Computed values

1. CeZnSn [P63/mmc]: r²SCAN bulk modulus B<sub>0</sub> 62 GPa
2. Zr<sub>4</sub>RhCu [P4/mmm]: r²SCAN main component V<sub>zz</sub> of the EFG tensor at Rh -3.15 ×10²¹ V/m², electric field gradient asymmetry η at the rhodium nucleus 0.00, main component V<sub>zz</sub> of the EFG tensor at Cu -4.08 ×10²¹ V/m², electric field gradient asymmetry η at the copper nucleus 0.00, Cu NQCC (absolute value) 21.7 MHz, highest NQR transition frequency for Cu 10.9 MHz